With HSE06 hybrid DFT, we obtain for a Ti$_{Al}$-Mg$_{Al}$ pair in w-aluminum nitride (charge +1, spin 1/2, about Cs symmetry, nucleus: Al with 4 N at 1.87 to 1.91 Å, 1.91 Å from the atom with the most spin, mean of 2 alike) (remark: the isotropic part lacks core polarization) a smallest-magnitude principal value of the ²⁷Al hyperfine tensor of -24.2 MHz, an intermediate-magnitude principal value of the ²⁷Al hyperfine tensor of -26.7 MHz and a largest-magnitude principal value of the ²⁷Al hyperfine tensor of -27.6 MHz.

With HSE06 hybrid DFT, we obtain for a H$_{i}$-Va$_{Al}$ pair in θ-alumina (space group C2/m) (charge -1, spin 1/2, on the Al site with 4 O at a mean 1.77 Å, about Cs symmetry, nucleus: Al with 4 O at 1.73 to 1.79 Å, 3.19 Å from the atom with the most spin) (remark: the isotropic part lacks core polarization) a smallest-magnitude principal value of the ²⁷Al hyperfine tensor of 0.76 MHz, an intermediate-magnitude principal value of the ²⁷Al hyperfine tensor of -1.01 MHz and a largest-magnitude principal value of the ²⁷Al hyperfine tensor of -1.04 MHz.